Simulation summary

hybrid DFT (HSE06) gives substitutional vanadium in face-centered cubic palladium (1 in every 27 substituted) a substitution energy E_sub of -2.3 eV.

AM05 predicts that Ge replacing Nb in palmierite-type Ba₃Nb₂O₈ (1 in every 4 substituted) (remark: doubtful: it includes the strain energy of another functional's geometry) has a substitution energy E_sub of 5.6 eV.

HSE12 gives Al₅Co₆Ti (010) (space group Cmmm, #65) (d_slab = 6.0 Å) a computed VBM–CBM gap of 0.0 eV.

DFT (r2SCAN) gives PbS₂Sn (space group C2/m, #12) a shortest interatomic distance of 2.878 angstrom.

DFT (r2SCAN) gives perovskite NaO₃Os (100) (d_slab = 10.7 Å) a vacuum work function of 5.2 eV.

DFT (r2SCAN) gives Ga₄Sr₃ (010) (space group Immm, #71) (d_slab = 9.4 Å) a vacuum work function of 2.9 eV.

AM05 gives HfIn₂ (010) (space group Cmmm, #65) (d_slab = 20.2 Å) a vacuum work function of 3.7 eV.

DFT (LDA) predicts that Ta2W5MoN8 (space group P1) has an electronic density of states near the Fermi level (within about 0.4 eV) of 0.446 states/eV per atom.

DFT (r2SCAN) predicts that a neutral Au vacancy in Au₂GeSb (space group R3̄m, #166) (28-atom supercell) has an electronic density of states near the Fermi level (within about 0.4 eV) of 0.427 states/eV per atom.

MACE-MPA-0 (machine-learned potential) predicts that Sr2Cu3O5 (space group Immm) has a formation energy from the elements of -1.6 eV/atom.

DFT (PBEsol) gives a neutral Ba vacancy in AgBaGa₆ (space group P4/mmm, #123) (32-atom supercell, referenced to the pure elements) an E_form of 3.3 eV.

HSE06+D3(BJ) predicts that ordered Hf₀.₇₅Ti₀.₂₅SSe (space group P3̄m1, #164) has a computed largest energy gap near the Fermi level of 0.453 eV and a computed energy gap between occupied and unoccupied states of 0.453 eV.

DFT (PBEsol) predicts that Cd₄Se₅Sn (100) (space group I4/mmm, #139) (d_slab = 4.0 Å) has a computed smallest valence-to-conduction band gap at the same k-point of 1.207 eV.

rVV10 gives the neutral S self-interstitial in S₈Sn₂TiW (space group C2/m, #12) (24-atom supercell, referenced to the pure elements) (remark: doubtful: it includes the strain energy of another functional's geometry) an E_form of 2.0 eV.

DFT (PBEsol) predicts that Mo replacing Ti in NbSiTi (space group P31m, #157) (1 in every 9 substituted) has a substitution energy E_sub of 0.9 eV.

DFT (r2SCAN) predicts that Ge₅SiTa₃ (space group C2, #5) has a mass per unit volume of 10.94 g/cc, a mean nearest-neighbour distance of 2.628 angstrom, an a of 4.941 angstrom, a unit-cell parameter b of 8.553 angstrom, a c lattice constant of 6.711 angstrom and a β angle of the conventional unit cell of 90.08 °.